Computed values

When the reaction Ru(acac)3 → Ru(acac)2* + acac* (Ru(acac)3 = tris(acetylacetonato)ruthenium) at a full inhibitor layer of butanethiol (bound by BuSH → C4H9S* + ½ H2; 5.7 per nm²), less one molecule per cell, on Ru(0001) (clean surface) (1.57 nm² cell, gas at 10 Pa) is calculated with transition-state theory on optB88-vdW//r²SCAN+rVV10 (remark: not checked against measurements; a structure isn't fully relaxed; a surface atom is drawn up, over an unknown barrier; from a constrained structure, not a true saddle; the final products' energy is unknown; with estimated vibrations), the log10(r_net / s⁻¹) per site at 150 °C, competing reactions neglected is -64.2, the log10(r_net / s⁻¹) per site at 250 °C, competing reactions neglected is -53.3 and the log10(r_net / s⁻¹) per site at 350 °C, competing reactions neglected is -45.9.
When the reaction O-[C3H9Si]* + Ru(EtCp)2 → O-Ru(EtCp)* + [C3H9Si]EtCp (Ru(EtCp)2 = bis(ethylcyclopentadienyl)ruthenium) at a full inhibitor layer of (dimethylamino)trimethylsilane (bound by SiMe3(NMe2) + H* → SiC3H9* + C2H7N; 2.3 per nm²) on rutile SnO2(110) with 4.7 nm⁻² terminal OH and 4.7 nm⁻² bridging OH (1.29 nm² cell, gas at 10 Pa) is calculated with transition-state theory on HSE06-D3(BJ)//r²SCAN+rVV10 (remark: not checked against measurements; from a constrained structure, not a true saddle; sensitive to the slab's thickness; with estimated vibrations), the log10(k/s⁻¹) from the adsorbed state at 250 °C is -45.5.
We ran transition-state theory on ωB97M-V//r²SCAN+rVV10 on the reaction [C6H6N]* + InMe3 → Me* + [C6H6N]InMe2 (InMe3 = trimethylindium) at a full inhibitor layer of aniline (bound by aniline + OH* → C6H6N* + H2O; 4.2 per nm²), less one molecule per cell, on amorphous HfO2 surface bearing 6.7 OH groups per nm² (1.19 nm² cell, gas at 10 Pa) (remark: not checked against measurements; from a constrained structure, not a true saddle; one patch of a glass that a learned potential made; the products lie above the transition state; with estimated vibrations) and found that its log10(k/s⁻¹) from the adsorbed state at 250 °C is 1.2.
We ran r²SCAN+rVV10 on (benzene)(1,3-cyclohexadiene)ruthenium adsorbed on a full inhibitor layer of butanethiol (bound by BuSH → C4H9S* + ½ H2; 6.1 per nm²) on bare Cu(111) (1.48 nm² cell) (remark: not checked against measurements) and found that its adsorption energy for molecular (undissociated) adsorption, negative if favourable is -0.38 eV.